Formula; Space group; Method; Remark; Calculated Eg [eV]; experiment
SmAlO3; Imma; r2SCAN; 4f levels left out; 4.49; -
Li3MgTcO6; C2; r²SCAN+rVV10; -; 1.40; -
rhombohedral BaCeO3; R-3c; HSE06; -; 4.13; BaCeO3 (perovskite, Pnma): band gap 3.2 eV
TlH4F5; I41/a; HSE06; -; 6.47; -
PuS; R-3m; r2SCAN; -; 0.00; PuS (Fm-3m): band gap 0.24 eV
Rb2ZnSi2O6; C2221; r2SCAN; -; 4.69; -
Zn3S2F2; I-4m2; HSE06; -; 3.69; -
CuAlS2; P-4m2; HSE06+D3; -; 2.93; CuAlS2 (chalcopyrite, I-42d): band gap 3.5 eV (298 K)